Computed values

With DD-PBE0 on HSE06 geometries, we obtain for Ir_Ga in hexagonal GaN (charge -1, spin 3/2, about C3v symmetry, nucleus: Ga with 4 N at 1.91 to 1.95 Å, 3.25 Å from the atom with the most spin, mean of 3 alike) a ⁶⁹Ga quadrupole coupling constant of -10.5 MHz and a Voronoi atomic spin population ρ of 0.010 electrons.
Calculations on Ca on Ga's site next to Li on Ga's site in beta-Ga2O3 (space group C2/m) (charge 0, spin 1/2, on the Ga site with 4 O at a mean 1.84 Å and the Ga site with 6 O at a mean 2.00 Å, about C1 symmetry, nucleus: Ga with 5 O at 1.87 to 2.04 Å, 3.95 Å from the atom with the most spin) with HSE06 yield a ⁶⁹Ga quadrupole coupling constant of 28.3 MHz, a quadrupole asymmetry parameter of 0.33 and a Voronoi atomic spin population ρ of 0.001 electrons.